Computed values

Ca2HfPbO6 (P4/mmm) by DFT-PBEsol => E_f -2.44 eV per atom
Ti (Fm-3m) by revPBE => electronic density of states near the Fermi level (within about 0.2 eV) 1.766 states/eV per atom, average electron speed at the Fermi level 3.262 10⁵ m/s, VRH shear modulus G 35.20 GPa, VRH-averaged elastic modulus E 94.78 GPa, single-crystal elastic constant C11 123.8 GPa, single-crystal elastic constant C12 92.16 GPa; vs experimental value: Ti (hcp, P63/mmc): Young's modulus = 110 GPa; Ti (phase not stated): shear modulus = 44 GPa (listed as C44 of isotropic polycrystal)
ordered MnSe0.5Te0.5 (P4mm, #99) by LDA (VWN) => electronic density of states near the Fermi level (within about 0.2 eV) 0.705 states/eV per atom, average electron speed at the Fermi level 2.572 10⁵ m/s, near-EF spin polarization 45.54 %, largest local magnetic moment (spin contribution) 1.491 μ_B
S2 Sn1 (I-42d, #122) by DFT (LDA) => volume per atom 25.0 A^3/atom
γ-Ge3N4 (Fd-3m, #227) by DFT-r2SCAN (remark: doubtful: it includes the strain energy of another functional's geometry) => E − E(I-43d) 26.63 meV atom⁻¹
Al1 As3 Ga5 P3 (Pm, #6), biaxially strained by +3.6% in the (010) plane by DFT-PBE => volume per atom 23.5 A^3/atom
NaNd4Fe10As10 (I4/m) by DFT-PBE => volume per atom 16.6 A^3/atom
FePd (P63/mmc) by MACE-MPA-0 (machine-learned potential) (remark: without LO-TO splitting) => highest Γ-point phonon frequency 226 cm⁻¹
Pb2SnTiO6 (P4/mmm), at 9 GPa by MACE-MPA-0 (machine-learned potential) => volume per atom 12.6 A^3/atom
Ca2 Co1 S6 W1 (Fm-3m, #225), under 8 GPa pressure by DFT-PBE => volume per atom 18.5 A^3/atom
α′-CoFe by DFT-PBEsol (remark: doubtful) => average electron speed at the Fermi level 3.600 10⁵ m/s
Hf1 O6 Pb2 Ru1 (Fm-3m, #225) by PW91 => net magnetic moment μ 0.20 μB per atom
HgAg3 (Pm-3m), on the lattice of HgTi3 by DFT (LDA) => bulk modulus 155 GPa
HfZrSiGeO8 (I-4m2), +3% uniaxial strain along [110], other dimensions held by DFT-PBE => mean nearest-neighbor separation 1.790 Å, shortest O–neighbor distance in the first coordination shell 1.658 Å, longest center-to-vertex distance in the O coordination polyhedron 1.766 Å
Bi1 Sb1 Se1 Te2 (Cm, #8) by PBE+D3(BJ) => volume per atom 30.6 A^3/atom
WZ InP by DFT-PBEsol => E_f -0.22 eV per atom; vs experimental value: InP (F-43m): formation enthalpy = -88.7 kJ/mol (298 K)